Simulation summary

Q: What does HSE06 give for Ca2TaNbO7 [Cm] (remark: doubtful: it includes the strain energy of another functional's geometry)?
A: The enthalpy of mixing ΔH<sub>mix</sub> from the C2/m end members Ca<sub>2</sub>Nb<sub>2</sub>O<sub>7</sub> and Ca<sub>2</sub>Ta<sub>2</sub>O<sub>7</sub> is 0.020 meV per atom.